Sc3CoSn [P63/mmc], tin-119 Mössbauer spectra; r2SCAN; field gradient Vzz (Sn): -8.30 ×10²¹ V/m²